{"formula": "amorphous SiO2 with 4.1 OH/nm²", "case": "band of the bend of OH bonded to Si (mixed with the Si-O stretch of OH bonded to Si; motion of the slab's own bonds; the 3rd highest in wavenumber of 3 such; 2 modes per cell) at the reacting site before the step O-H* + SiMe3(OMe) → O-SiMe2(OMe)* + CH4, lateral cell size 1.5 nm²", "xc": "r2SCAN+rVV10", "remark": "such values missed their lab check in r2SCAN+rVV10; one small patch, and a learned potential made the glass", "intensity-weighted average harmonic wavenumber [1/cm]": 863}